Al₂NiCo (space group Pmma), (100) surface plane, 8.1 Å slab by PET-OMat-S (machine-learned potential) -> surface energy γ 1.7 J/m²
rock-salt lithium chloride (space group Fm3̄m) by GGA-PBEsol -> static dielectric constant κ 11; vs expt.: static permittivity 11.05 (NaCl type)
Sn₂S₃Se (space group Pmc2₁), sheet, 2 ML by PBE+D3(BJ) -> calculated Eg^dir 0.958 eV
B1 rubidium hydride by GGA-PBEsol -> static dielectric constant κ 8